Simulation summary

crystal	symmetry	theory	formation enthalpy [eV per atom]
Li<sub>2</sub>FeP<sub>4</sub>O<sub>12</sub>	Pnna	HSE	-2.29
CsYMo<sub>2</sub>O<sub>8</sub>	Pccm	r2SCAN+rVV10	-2.68
Mn<sub>3</sub>FeAl<sub>11</sub>	P1	r²SCAN	-0.23
AlB<sub>4</sub>O<sub>7</sub>F	Pmmn	r²SCAN	-2.66